Calculated properties

formula; symmetry; functional; result
Na3Fe2SnO6; C2, #5; r2SCAN+U shifted to the HSE06 gap; direct absorption at 589 nm 5.1 per μm
TiWO4; Cmmm; r2SCAN+U shifted to the HSE06 gap; direct absorption at 589 nm 6.7 per μm
SrAg2F11; I4/mcm, #140; r2SCAN shifted to the HSE06 gap; direct absorption at 589 nm 43 per μm
Y2HgOsO8; Cmmm, #65; r2SCAN shifted to the HSE06 gap; direct absorption at 589 nm 21 per μm
K3Ca2RhO6; C2/m, #12; r2SCAN shifted to the HSE06 gap; direct absorption at 589 nm 0.011 per μm
YTiIrO6; C2/c, #15; r2SCAN shifted to the HSE06 gap; direct absorption at 589 nm 19 per μm
NaIrAsO6; P-31c, #163; r2SCAN shifted to the HSE06 gap; direct absorption at 589 nm 14 per μm
Fr2CuMnCl6; I4/mmm, #139; r2SCAN+U+rVV10 shifted to the HSE06 gap; direct absorption at 589 nm 14 per μm
Ag2V2O7; C2/c, #15; r2SCAN shifted to the HSE06 gap; direct absorption at 589 nm 42 per μm
Na2ZrSb2Se6; C2/m, #12; r2SCAN+rVV10 shifted to the HSE06 gap; direct absorption at 589 nm 34 per μm
K2CuVCl6; C2, #5; r2SCAN+U+rVV10 shifted to the HSE06 gap; direct absorption at 589 nm 16 per μm
Li3Mg2ReO6; C2/m, #12; r2SCAN shifted to the HSE06 gap; direct absorption at 589 nm 15 per μm
C24H32N2O4; P-1, #2; r2SCAN+rVV10 shifted to the HSE06 gap; direct absorption at 589 nm 17 per μm
Ag5Cr2F12; C2/m, #12; r2SCAN+U shifted to the HSE06 gap; direct absorption at 589 nm 13 per μm
K2Tl2OsO6; C2/m; r2SCAN shifted to the HSE06 gap; direct absorption at 589 nm 28 per μm
CsCuBr2Cl; I4/mmm, #139; r2SCAN+rVV10 shifted to the HSE06 gap; direct absorption at 589 nm 25 per μm
Rb2Te3; Pnma, #62; r2SCAN+rVV10 shifted to the HSE06 gap; direct absorption at 589 nm 15 per μm
Na3Th(CO3)4; R32; r2SCAN shifted to the HSE06 gap; direct absorption at 589 nm 12 per μm
C10H10N4NiS4; C2/c, #15; r2SCAN+rVV10 shifted to the HSE06 gap; direct absorption at 589 nm 0.0050 per μm
Pb2Cu2Br7; C2/m, #12; r2SCAN+rVV10 shifted to the HSE06 gap; direct absorption at 589 nm 20 per μm
Nb2Sb2S7; Imm2, #44; r2SCAN+rVV10 shifted to the HSE06 gap; direct absorption at 589 nm 16 per μm
Ac2NpN2Te2; C2/m, #12; r2SCAN+rVV10 shifted to the HSE06 gap; direct absorption at 589 nm 6.9 per μm
Tl2SbBr5; C2, #5; r2SCAN+rVV10 shifted to the HSE06 gap; direct absorption at 589 nm 6.6 per μm
Ba2EuCl7; P21/c; r2SCAN+rVV10 shifted to the HSE06 gap; direct absorption at 589 nm 7.8 per μm
3R-ZrCl2; R3m, #160; r2SCAN+rVV10 shifted to the HSE06 gap; "direct absorption at 589 nm 4.6 per μm; efficiency of an ideal solar cell 0.5 μm thick by direct absorption 13.4 %"
Na6RhF12; P-1, #2; r2SCAN shifted to the HSE06 gap; direct absorption at 589 nm 20 per μm
Rb2YCu3F12; C2; r2SCAN shifted to the HSE06 gap; direct absorption at 589 nm 12 per μm
TiVBr6; P-31m, #162; r2SCAN+U+rVV10 shifted to the HSE06 gap; direct absorption at 589 nm 5.3 per μm
C16H10Cl2N2O4; P21/c, #14; r2SCAN+rVV10 shifted to the HSE06 gap; direct absorption at 589 nm 7.1 per μm
LiTlO; Pmmn, #59; r2SCAN+rVV10 shifted to the HSE06 gap; direct absorption at 589 nm 15 per μm
PbHSe; P21/c, #14; r2SCAN+rVV10 shifted to the HSE06 gap; direct absorption at 589 nm 6.8 per μm
distorted trirutile CrTa2O6; -; r2SCAN+U shifted to the HSE06 gap; direct absorption at 589 nm 30 per μm